Computed values

| crystal | case | functional | remark | ¹¹⁵In quadrupole coupling C_Q (eQV_zz/h) [MHz] | EFG asymmetry parameter η |
|---|---|---|---|---|---|
| indium gallium oxide (amorphous, 3 In per 1 Ga) | In atom (bonded to 5 O; to 6 O without the defect; 2.68 Å from the defect) at an O vacancy (charge 0; the missing O was bonded to 3 In and 1 Ga; nearest metals Ga at 1.6 Å, In at 2.0 Å, In at 2.3 Å, In at 2.7 Å and Ga at 3.4 Å) | r²SCAN | such values missed their lab check, which had only other elements; a learned potential made the glass; it may ionize in a larger cell | -193 | 0.56 |